Calculated properties

crystal	symmetry	theory	remark	me* [m_0]
Sr2Mg3CdSb2Bi2	Cm	PBEsol	doubtful	0.20
Na₂Li₂V₄Se₅S₃	Cm	r2SCAN	-	0.91
lead cadmium selenide PbCd₃Se₄	I4̄2m	PBEsol	-	0.57
germanium(II) selenide	R3̄m	HSE06	doubtful: the gap is so narrow that the bands may be inverted	0.27
CsKTeSe	P3m1	SCAN	-	0.36
CsHgBrI₂	P2₁/m	PBEsol	-	0.58
strontium calcium zinc nitride SrCaZnN₂	I4mm	mTASK	-	1.29
CsBiSSe	R3m	r2SCAN+rVV10	-	0.22